SrMn(SeO4)2 (R-3) / r²SCAN+U / vibrational free energy (50 K) 69 meV/atom / vibrational free energy (100 K) 66 meV/atom / vibrational free energy (200 K) 54 meV/atom / vibrational free energy (298 K) 34 meV/atom / vibrational free energy (600 K) -63 meV/atom / vibrational free energy (1000 K) -246 meV/atom